Crystal; Symmetry; Case; Method; Remark; Result
zinc-blende GeSi; F-43m; Mg on Ge's site, ordered model, charge -2, no free-carrier scattering; HSE06 (partly with r2SCAN force constants) + T-matrix and Boltzmann transport; "the same calculation in r2SCAN missed its lab check on dopants that give free carriers; the change in the bonds probably reaches beyond the atoms calculated; the real, disordered material conducts heat much less well"; "κph (T = 300 K, n_def = 1 × 10¹⁷ cm⁻³) 132 W m⁻¹ K⁻¹; phonon heat conductivity for 1 × 10¹⁸ defects per cubic centimetre at 300 K 129 W m⁻¹ K⁻¹; κL at 300 K with 1 × 10¹⁹ defects/cm³ 107 W m⁻¹ K⁻¹; κL at 300 K with 1 × 10²⁰ defects/cm³ 54.5 W m⁻¹ K⁻¹; κ_lat(300 K) at a defect concentration of 1×10²¹ cm⁻³ 19.0 W m⁻¹ K⁻¹"
wurtzite AlN; P63mc; Zr on Al's site, charge +1, no free-carrier scattering, 1e20 defects/cm³, averaged over directions; r2SCAN + T-matrix and Boltzmann transport; "this method missed its lab check on dopants that give free carriers; the defect's scattering is probably a little low"; lattice thermal conductivity κL at 300 K including only the force-constant perturbation of the defect 217 W m⁻¹ K⁻¹
zinc-blende boron monoarsenide; -; Ge atom occupying an As lattice site, defect charge -1, concentration 1e20 cm⁻³, carrier-phonon scattering not included; PBEsol (partly with r2SCAN force constants) + T-matrix and Boltzmann transport; "the same calculation in r2SCAN missed its lab check on dopants that give free carriers; the change in the bonds probably reaches beyond the atoms calculated"; "phonon thermal conductivity kph at 300 K for a Casimir length of 20 nm 23.8 W m⁻¹ K⁻¹; phonon thermal conductivity kph at 300 K for a Casimir length of 100 nm 99.5 W m⁻¹ K⁻¹; phonon thermal conductivity kph at 300 K for a Casimir length of 1000 nm 419 W m⁻¹ K⁻¹"
3C-SiC; F-43m; Cu on C's site, charge +3, Cu relaxed off the site, like an interstitial beside a vacancy, no free-carrier scattering, 1e20 defects/cm³; PBEsol (partly with r2SCAN force constants) + T-matrix and Boltzmann transport; "the same calculation in r2SCAN missed its lab check on dopants that give free carriers; may not be converged in the phonon mesh; from a small supercell, whose images affect the defect strongly"; κL (300 K, defect mass perturbation only) 238 W m⁻¹ K⁻¹
magnesia (MgO); Fm-3m; V_O, defect charge +2, concentration 1e20 cm⁻³, carrier-phonon scattering not included; HSE06 (partly with r2SCAN force constants) + T-matrix and Boltzmann transport; "the same calculation in r2SCAN missed its lab check on dopants that give free carriers; the defect's scattering is probably a little low; a lower structure may have been missed; this charge state may not be the stable one"; "phonon thermal conductivity kph at 300 K for a Casimir length of 20 nm 16.5 W m⁻¹ K⁻¹; phonon thermal conductivity kph at 300 K for a Casimir length of 100 nm 25.8 W m⁻¹ K⁻¹; phonon thermal conductivity kph at 300 K for a Casimir length of 1000 nm 34.9 W m⁻¹ K⁻¹"
alpha-aluminium oxide; -; vanadium atom occupying an Al lattice site, charge state -1, 3 unpaired electrons, free-carrier scattering neglected, defect concentration 1 × 10²⁰ cm⁻³, directionally averaged; PBEsol (partly with r2SCAN force constants) + T-matrix and Boltzmann transport; "the same calculation in r2SCAN missed its lab check on dopants that give free carriers; the defect's scattering is probably a little low; leaves out scattering by the defect's spin or reorientation"; "phonon thermal conductivity kph at 300 K for a Casimir length of 20 nm 11.4 W m⁻¹ K⁻¹; phonon thermal conductivity kph at 300 K for a Casimir length of 100 nm 18.5 W m⁻¹ K⁻¹; phonon thermal conductivity kph at 300 K for a Casimir length of 1000 nm 27.0 W m⁻¹ K⁻¹"
zinc-blende boron monophosphide; -; interstitial C atom, defect charge +1, spin moment 1 μB, 1×10²⁰ defects per cm³, phonon-electron scattering not included; r2SCAN + T-matrix and Boltzmann transport; "this method missed its lab check on dopants that give free carriers; leaves out scattering by the defect's spin or reorientation"; "phonon thermal conductivity kph at 300 K for a Casimir length of 20 nm 27.0 W m⁻¹ K⁻¹; phonon thermal conductivity kph at 300 K for a Casimir length of 100 nm 59.9 W m⁻¹ K⁻¹; phonon thermal conductivity kph at 300 K for a Casimir length of 1000 nm 106 W m⁻¹ K⁻¹"
IGZO (ZnInGaO4); R3m; Au atom occupying a Zn lattice site, ordered host, defect charge +1, defect density 1E20/cm³, carrier scattering of phonons omitted, direction-averaged; HSE06 (partly with r2SCAN force constants) + T-matrix and Boltzmann transport; "the same calculation in r2SCAN missed its lab check on dopants that give free carriers; the defect's scattering is probably a little low; the real, disordered material conducts heat much less well"; "phonon thermal conductivity kph at 300 K for a Casimir length of 20 nm 4.66 W m⁻¹ K⁻¹; phonon thermal conductivity kph at 300 K for a Casimir length of 100 nm 7.24 W m⁻¹ K⁻¹; phonon thermal conductivity kph at 300 K for a Casimir length of 1000 nm 11.4 W m⁻¹ K⁻¹"
monoclinic gallia; -; N atom occupying an O lattice site, O_3c site (two Ga_tet neighbors), charge 0, 1 unpaired spin, 1E20 defects/cc, directional avg.; HSE06 (partly with r2SCAN force constants) + T-matrix and Boltzmann transport; "the same calculation in r2SCAN missed its lab check; leaves out scattering by the defect's spin or reorientation"; "phonon thermal conductivity kph at 300 K for a Casimir length of 20 nm 5.53 W m⁻¹ K⁻¹; phonon thermal conductivity kph at 300 K for a Casimir length of 100 nm 8.88 W m⁻¹ K⁻¹; phonon thermal conductivity kph at 300 K for a Casimir length of 1000 nm 13.3 W m⁻¹ K⁻¹"
monoclinic HfO2; P21/c; P on Hf's site, charge +1, P relaxed off the site, no free-carrier scattering, 1e20 defects/cm³, averaged over directions; r2SCAN + T-matrix and Boltzmann transport; "this method missed its lab check on dopants that give free carriers; the defect's scattering is probably a little low; the host's anharmonic force constants fit less well than usual"; lattice thermal conductivity κL at 300 K including only the force-constant perturbation of the defect 8.61 W m⁻¹ K⁻¹
wurtzite gallium(III) nitride; P63mc; Si atom occupying a N lattice site, defects of charge -1 at 1×10²⁰ cm⁻³, no scattering by free electrons or holes, mean over crystal directions; PBEsol (partly with r2SCAN force constants) + T-matrix and Boltzmann transport; "the same calculation in r2SCAN missed its lab check on dopants that give free carriers; the change in the bonds probably reaches beyond the atoms calculated"; κL (300 K, defect mass perturbation only) 219 W m⁻¹ K⁻¹
zinc-blende InAs; F-43m; Sb on In's site, charge +2, no free-carrier scattering, 1e20 defects/cm³; HSE06 (partly with r2SCAN force constants) + T-matrix and Boltzmann transport; "the same calculation in r2SCAN missed its lab check on dopants that give free carriers; the defect's scattering is probably a little low"; lattice thermal conductivity κL at 300 K including only the force-constant perturbation of the defect 21.9 W m⁻¹ K⁻¹
BN; F-43m; F on N's site, charge +1, 1 unpaired electron, no free-carrier scattering; HSE06 (partly with r2SCAN force constants) + T-matrix and Boltzmann transport; "the same calculation in r2SCAN missed its lab check on dopants that give free carriers; the defect's scattering is probably a little low; leaves out scattering by the defect's spin or reorientation; from a small supercell, whose images affect the defect strongly; rough, as an atom is too loosely held to be harmonic; rough, as its distortion may be an artifact of one k-point"; "κph (T = 300 K, n_def = 1 × 10¹⁷ cm⁻³) 902 W m⁻¹ K⁻¹; phonon heat conductivity for 1 × 10¹⁸ defects per cubic centimetre at 300 K 875 W m⁻¹ K⁻¹; κL at 300 K with 1 × 10¹⁹ defects/cm³ 721 W m⁻¹ K⁻¹; κL at 300 K with 1 × 10²⁰ defects/cm³ 321 W m⁻¹ K⁻¹; κ_lat(300 K) at a defect concentration of 1×10²¹ cm⁻³ 62.9 W m⁻¹ K⁻¹"
cassiterite (stannic oxide); -; Nb atom occupying a Sn lattice site, defects of charge +1 at 1×10²⁰ cm⁻³, no scattering by free electrons or holes, mean over crystal directions; r2SCAN + T-matrix and Boltzmann transport; "this method missed its lab check on dopants that give free carriers; the change in the bonds probably reaches beyond the atoms calculated"; κL (300 K, defect mass perturbation only) 46.1 W m⁻¹ K⁻¹
zinc-blende aluminium arsenide; -; Sb atom occupying an Al lattice site, defect charge +2, concentration 1e20 cm⁻³, carrier-phonon scattering not included; r2SCAN + T-matrix and Boltzmann transport; "this method missed its lab check on dopants that give free carriers; the defect's scattering is probably a little low"; "phonon thermal conductivity kph at 300 K for a Casimir length of 20 nm 6.88 W m⁻¹ K⁻¹; phonon thermal conductivity kph at 300 K for a Casimir length of 100 nm 14.0 W m⁻¹ K⁻¹; phonon thermal conductivity kph at 300 K for a Casimir length of 1000 nm 23.7 W m⁻¹ K⁻¹"
cubic diamond (carbon); -; substitutional Ni, q = -1, S = 3/2, without phonon–carrier scattering, n_def = 1×10²⁰ cm⁻³; r2SCAN + T-matrix and Boltzmann transport; "this method missed its lab check on dopants that give free carriers; leaves out scattering by the defect's spin or reorientation"; "κL (300 K, defect mass perturbation only) 659 W m⁻¹ K⁻¹; lattice thermal conductivity κL at 300 K including only the force-constant perturbation of the defect 972 W m⁻¹ K⁻¹"
B3 aluminium antimonide; -; P atom occupying a Sb lattice site, neutral point defects, number density 1·10²⁰ cm⁻³; HSE06 (partly with r2SCAN force constants) + T-matrix and Boltzmann transport; the same calculation in r2SCAN missed its lab check; "κL (300 K, defect mass perturbation only) 36.1 W m⁻¹ K⁻¹; lattice thermal conductivity κL at 300 K including only the force-constant perturbation of the defect 49.3 W m⁻¹ K⁻¹"
bixbyite indium sesquioxide; Ia-3; Fe atom occupying an In lattice site, uncharged defect on the S6 indium position, spin state with 2S = 5; r2SCAN + T-matrix and Boltzmann transport; "this method missed its lab check; leaves out scattering by the defect's spin or reorientation"; "κph (T = 300 K, n_def = 1 × 10¹⁷ cm⁻³) 13.4 W m⁻¹ K⁻¹; phonon heat conductivity for 1 × 10¹⁸ defects per cubic centimetre at 300 K 13.4 W m⁻¹ K⁻¹; κL at 300 K with 1 × 10¹⁹ defects/cm³ 13.4 W m⁻¹ K⁻¹; κL at 300 K with 1 × 10²⁰ defects/cm³ 13.0 W m⁻¹ K⁻¹; κ_lat(300 K) at a defect concentration of 1×10²¹ cm⁻³ 10.9 W m⁻¹ K⁻¹"
wurtzite indium(III) nitride; -; V_N, +3 charge state, excluding phonon scattering by free carriers, isotropic average; HSE06 (partly with r2SCAN force constants) + T-matrix and Boltzmann transport; "the same calculation in r2SCAN missed its lab check on dopants that give free carriers; the defect's scattering is probably a little low; a lower structure may have been missed; this charge state may not be the stable one"; "κph (T = 300 K, n_def = 1 × 10¹⁷ cm⁻³) 132 W m⁻¹ K⁻¹; phonon heat conductivity for 1 × 10¹⁸ defects per cubic centimetre at 300 K 126 W m⁻¹ K⁻¹; κL at 300 K with 1 × 10¹⁹ defects/cm³ 97.8 W m⁻¹ K⁻¹; κL at 300 K with 1 × 10²⁰ defects/cm³ 43.9 W m⁻¹ K⁻¹; κ_lat(300 K) at a defect concentration of 1×10²¹ cm⁻³ 13.5 W m⁻¹ K⁻¹"
c-elemental silicon; -; substitutional I, defect charge +1, concentration 1e20 cm⁻³, carrier-phonon scattering not included; r2SCAN + T-matrix and Boltzmann transport; "this method missed its lab check on dopants that give free carriers; rough, as its electronic state depends on the k-points"; "phonon thermal conductivity kph at 300 K for a Casimir length of 20 nm 12.6 W m⁻¹ K⁻¹; phonon thermal conductivity kph at 300 K for a Casimir length of 100 nm 22.2 W m⁻¹ K⁻¹; phonon thermal conductivity kph at 300 K for a Casimir length of 1000 nm 30.7 W m⁻¹ K⁻¹"
wurtzite zinc(II) oxide; -; Bi atom occupying a Zn lattice site, defects of charge +1 at 1×10²⁰ cm⁻³, no scattering by free electrons or holes, mean over crystal directions; PBEsol (partly with r2SCAN force constants) + T-matrix and Boltzmann transport; "the same calculation in r2SCAN missed its lab check on dopants that give free carriers; the defect's scattering is probably a little low"; lattice thermal conductivity κL at 300 K including only the force-constant perturbation of the defect 28.0 W m⁻¹ K⁻¹
zinc-blende GaAs; F-43m; Cr on Ga's site, charge -1, 4 unpaired electrons, no free-carrier scattering, 1e20 defects/cm³; HSE06 (partly with r2SCAN force constants) + T-matrix and Boltzmann transport; "the same calculation in r2SCAN missed its lab check on dopants that give free carriers; the defect's scattering is probably a little low; leaves out scattering by the defect's spin or reorientation; rough, as its electronic state depends on the k-points"; "phonon thermal conductivity kph at 300 K for a Casimir length of 20 nm 5.71 W m⁻¹ K⁻¹; phonon thermal conductivity kph at 300 K for a Casimir length of 100 nm 10.2 W m⁻¹ K⁻¹; phonon thermal conductivity kph at 300 K for a Casimir length of 1000 nm 14.2 W m⁻¹ K⁻¹"
β-trisilicon tetranitride; -; C atom occupying a N lattice site, uncharged defect, N sublattice (2c, on the C3 axis), 1 electron unpaired, orientation-averaged; PBEsol (partly with r2SCAN force constants) + T-matrix and Boltzmann transport; "the same calculation in r2SCAN missed its lab check; leaves out scattering by the defect's spin or reorientation; this method makes the pure crystal's conductivity far too high"; "κph (T = 300 K, n_def = 1 × 10¹⁷ cm⁻³) 163 W m⁻¹ K⁻¹; phonon heat conductivity for 1 × 10¹⁸ defects per cubic centimetre at 300 K 163 W m⁻¹ K⁻¹; κL at 300 K with 1 × 10¹⁹ defects/cm³ 160 W m⁻¹ K⁻¹; κL at 300 K with 1 × 10²⁰ defects/cm³ 141 W m⁻¹ K⁻¹; κ_lat(300 K) at a defect concentration of 1×10²¹ cm⁻³ 85.7 W m⁻¹ K⁻¹"
zinc-blende aluminium phosphide; F-43m; Na atom occupying an Al lattice site, defect charge -2, carrier-phonon scattering not included; PBEsol (partly with r2SCAN force constants) + T-matrix and Boltzmann transport; "the same calculation in r2SCAN missed its lab check on dopants that give free carriers; the defect's scattering is probably a little low"; "κph (T = 300 K, n_def = 1 × 10¹⁷ cm⁻³) 82.2 W m⁻¹ K⁻¹; phonon heat conductivity for 1 × 10¹⁸ defects per cubic centimetre at 300 K 79.2 W m⁻¹ K⁻¹; κL at 300 K with 1 × 10¹⁹ defects/cm³ 66.3 W m⁻¹ K⁻¹; κL at 300 K with 1 × 10²⁰ defects/cm³ 37.9 W m⁻¹ K⁻¹; κ_lat(300 K) at a defect concentration of 1×10²¹ cm⁻³ 13.9 W m⁻¹ K⁻¹"
zinc-blende indium(III) phosphide; F-43m; Pb atom occupying an In lattice site, defect charge +1, concentration 1e20 cm⁻³, carrier-phonon scattering not included; PBEsol (partly with r2SCAN force constants) + T-matrix and Boltzmann transport; "the same calculation in r2SCAN missed its lab check on dopants that give free carriers; the defect's scattering is probably a little low"; "phonon thermal conductivity kph at 300 K for a Casimir length of 20 nm 3.80 W m⁻¹ K⁻¹; phonon thermal conductivity kph at 300 K for a Casimir length of 100 nm 8.40 W m⁻¹ K⁻¹; phonon thermal conductivity kph at 300 K for a Casimir length of 1000 nm 15.9 W m⁻¹ K⁻¹"
zinc-blende GaSb; F-43m; Te on Sb's site, charge +1, no free-carrier scattering, 1e20 defects/cm³; PBEsol (partly with r2SCAN force constants) + T-matrix and Boltzmann transport; "the same calculation in r2SCAN missed its lab check on dopants that give free carriers; the defect's scattering is probably a little low; the host's gap nearly or wholly closes in this functional"; lattice thermal conductivity κL at 300 K including only the force-constant perturbation of the defect 26.6 W m⁻¹ K⁻¹